Simulation summary

## clean Mo(110) surface, reaction [CHO2]* + Mo(CO)6 → [CHO2]Mo(CO)5* + CO at a full inhibitor layer of HCOOH (bound by HCOOH → CHO2* + ½ H2; 7.2 per nm²), 1.54 nm² cell
r2SCAN+rVV10 results
remark: not checked against measurements
transition-state energy relative to the separated reactants: 1.34 eV
E_TS − E_IS, with the adsorbed state as initial state (IS): 1.73 eV
reaction energy from the separated reactants to the adsorbed products: 0.85 eV
E(separated products) − E(separated reactants): 0.86 eV

## clean TiN (100) facet, reaction MoF6 → MoF5* + F* at a full inhibitor layer of acetylacetone (enol) (bound by Hacac → C5H7O2* + ½ H2; 3.4 per nm²), 1.78 nm² cell
rev-vdW-DF2//r2SCAN+rVV10 results
remark: not checked against measurements; the top may be a constrained point on the way into the layer
transition-state energy relative to the separated reactants: -0.03 eV
ΔE‡ shift of the TS level by the inhibitor (inhibited − uninhibited, best site on each): 3.59 eV

## clean Cu(111) surface, reaction RuO4 → RuO4* (between the inhibitors) at a full inhibitor layer of butanoic acid (bound by nPrCOOH → C4H7O2* + ½ H2; 6.1 per nm²), 1.48 nm² cell
optB88-vdW//r2SCAN+rVV10 results
remark: not checked against measurements; the inhibitors move aside, over an unknown barrier; the top may be a constrained point on the way into the layer
transition-state energy relative to the separated reactants: 1.07 eV

## clean W(110) surface, reaction MoCp2H2 → C10H11Mo* + H* (by C-H scission; MoCp2H2 = bis(cyclopentadienyl)dihydridomolybdenum) at a full inhibitor layer of butanethiol (bound by BuSH → C4H9* + S* + ½ H2; 2.7 per nm²), 1.48 nm² cell
optB88-vdW//r2SCAN+rVV10 results
remark: not checked against measurements; the inhibitors move aside, over an unknown barrier; the top may be a constrained point on the way into the layer
transition-state energy relative to the separated reactants: 0.06 eV

## Si4O5N2 with an amorphous structure, reaction Si-O + NH3 → Si-NH2 + H-O of one molecule with one Si-O bond, at one 1.61 Å bond picked as typical, with the attacked Si bonded to 3 O and 1 N, and the leaving O to 2 Si at an angle of 131° to the bond
PBE0-D3(BJ) on r2SCAN+rVV10 geometries results
remark: barely checked against measurements; a learned potential made the glass; probably about 0.2 eV too low, to judge by coupled cluster on molecules; the attacked bond doesn't fully break
E(TS) − E(free molecule) − E(empty glass): 1.71 eV
activation energy relative to the molecule's lowest-energy state next to the bond: 1.76 eV

## amorphous Al2O3 with 7.2 OH per nm², reaction O-H* + Hf(MeCp)2Me2 → O-Hf(MeCp)Me2* + MeCpH (Hf(MeCp)2Me2 = dimethylbis(methylcyclopentadienyl)hafnium), 2.22 nm² cell
r2SCAN+rVV10 results
remark: this method missed its lab check on barriers; one patch of a glass that a learned potential made; the slab has a lower form
transition-state energy relative to the separated reactants: -0.20 eV

## clean Ru(0001) surface, reaction Ru(EtCp)2 → C14H17Ru* + H* (by C-H scission; Ru(EtCp)2 = bis(ethylcyclopentadienyl)ruthenium) at a full inhibitor layer of trimethoxy(propyl)silane (bound by Si(nPr)(OMe)3 → SiC6H15O3* + ½ H2; 1.9 per nm²), 1.57 nm² cell
optB88-vdW//r2SCAN+rVV10 results
remark: not checked against measurements; an unconfirmed saddle
transition-state energy relative to the separated reactants: 1.27 eV
E_TS − E_IS, with the adsorbed state as initial state (IS): 2.35 eV
ΔE‡ shift of the TS level by the inhibitor (inhibited − uninhibited, best site on each): 2.94 eV

## fluorosilicate glass (SiOF) with 7 atomic percent fluorine (model composition Si36F8O68), reaction Si-O + HF → Si-F + H-O of one molecule with one Si-O bond, mean over 3 typical bonds
rev-vdW-DF2 on r2SCAN+rVV10 geometries results
remark: barely checked against measurements; the glass is a bond-switching model; probably about 0.2 eV too low, to judge by coupled cluster on molecules
E(TS) − E(free molecule) − E(empty glass): 1.03 eV
activation energy relative to the molecule's lowest-energy state next to the bond: 1.19 eV

## amorphous Si36N22C28H54 (SiCN:H, [H] = 39 at.%), reaction Si-H + CH3OH → Si-OCH3 + H2 of one molecule with one Si-H bond, at one 1.49 Å bond picked for a low transition state, with the attacked Si bonded to 1 H, 2 N and 1 C, and the leaving H to 1 Si
r2SCAN on r2SCAN+rVV10 geometries results
remark: barely checked against measurements; the glass is a bond-switching model; other bonds change too; probably about 0.2 eV too low, to judge by coupled cluster on molecules
E(TS) − E(free molecule) − E(empty glass): 1.41 eV
activation energy relative to the molecule's lowest-energy state next to the bond: 1.69 eV

## bare Pt(111), reaction MoCl5 → MoCl4* + Cl* at a full inhibitor layer of 3-hexyne (bound by hexyne → C6H9* + ½ H2; 3.0 per nm²), 1.67 nm² cell
rev-vdW-DF2//r2SCAN+rVV10 results
remark: not checked against measurements; a surface atom is drawn up, over an unknown barrier; an unconfirmed saddle
transition-state energy relative to the separated reactants: 0.93 eV
ΔE‡ shift of the TS level by the inhibitor (inhibited − uninhibited, best site on each): 3.28 eV

## amorphous SiO2 with 4.1 OH per nm², reaction O-[C3H9Si]* + MoF6 → O-MoF5* + [C3H9Si]F at a full inhibitor layer of (dimethylamino)trimethylsilane (bound by SiMe3(NMe2) + H* → SiC3H9* + C2H7N; 2.8 per nm²), less one molecule per cell,, 1.45 nm² cell
r2SCAN+rVV10 results
remark: not checked against measurements; an unconfirmed saddle; one patch of a glass that a learned potential made; the slab has a lower form
transition-state energy relative to the separated reactants: 1.05 eV
E_TS − E_IS, with the adsorbed state as initial state (IS): 1.46 eV

## amorphous HfO2 with 6.7 OH per nm², reaction O-H* + HfCp2Cl2 → O-Hf(C5H5)2Cl* + HCl (HfCp2Cl2 = dichlorobis(cyclopentadienyl)hafnium) at a full inhibitor layer of (dimethylamino)trimethylsilane (bound by SiMe3(NMe2) + H* → SiC3H9* + C2H7N; 2.5 per nm²), less one molecule per cell,, 1.19 nm² cell
ωB97M-V//r2SCAN+rVV10 results
remark: not checked against measurements; from a constrained structure, not a true saddle; one patch of a glass that a learned potential made
transition-state energy relative to the separated reactants: 0.28 eV
E_TS − E_IS, with the adsorbed state as initial state (IS): 1.53 eV
ΔE‡ shift of the TS level by the inhibitor (inhibited − uninhibited, best site on each): 0.90 eV

## bare C54-TiSi2(001), reaction HfCp(NMe2)3 → Hf(C5H5)(NMe2)2* + NMe2* (HfCp(NMe2)3 = (cyclopentadienyl)tris(dimethylamido)hafnium), 1.57 nm² cell
r2SCAN+rVV10 results
remark: this method missed its lab check on barriers; a higher saddle may lie on the way; other bonds change too; the slab has a lower form
transition-state energy relative to the separated reactants: -2.30 eV
largest E_a from a path minimum: 0.09 eV

## amorphous carbon-doped silicon oxide (SiCOH) with a methyl/Si molar ratio of unity (represented by Si22C22O33H66), reaction Si-O + HCl → Si-Cl + H-O of one molecule with one Si-O bond, mean over 3 typical bonds
r2SCAN+rVV10 results
remark: barely checked against measurements; the glass is a bond-switching model; probably about 0.2 eV too low, to judge by coupled cluster on molecules
E(TS) − E(free molecule) − E(empty glass): 1.25 eV
activation energy relative to the molecule's lowest-energy state next to the bond: 1.60 eV

## GeS2 with an amorphous structure, reaction Ge-S + H2O → Ge-OH + H-S of one molecule with one Ge-S bond, at one 2.23 Å bond picked as typical, with the attacked Ge bonded to 4 S, and the leaving S to 2 Ge at an angle of 109° to the bond
r2SCAN on r2SCAN+rVV10 geometries results
remark: barely checked against measurements; a learned potential made the glass; probably about 0.2 eV too low, to judge by coupled cluster on molecules
E(TS) − E(free molecule) − E(empty glass): 0.95 eV

## amorphous Si3N4 surface with 4.3 NH2 nm⁻² and 4.3 NH nm⁻², reaction N-H* + MoO2Cl2 → N-MoO2Cl* + HCl at a full inhibitor layer of 1,2,4-triazole (bound by triazole + NH2* → C2H2N3* + NH3; 3.4 per nm²), less one molecule per cell,, 1.16 nm² cell
r2SCAN+rVV10 results
remark: not checked against measurements; its edge-sharing tetrahedra may be unusually reactive; one patch of a glass that a learned potential made; the slab has a lower form
transition-state energy relative to the separated reactants: 0.26 eV
E_TS − E_IS, with the adsorbed state as initial state (IS): 1.71 eV
reaction energy from the separated reactants to the adsorbed products: 0.18 eV
E(separated products) − E(separated reactants): 0.47 eV